At the PBEsol level, arsenic grain boundary diffusion in fcc copper at the Σ9 (221)[1-10] symmetric tilt GB (remark: the same calculation in r2SCAN missed its lab check) shows an energy of substitutional As relative to the lowest-energy As configuration there of 0.00 eV, an energy of the As_Cu–V_Cu pair relative to the most stable As state there of 0.51 eV and an energy penalty for As as an interstitial or interstitialcy relative to its most stable state there of 0.96 eV.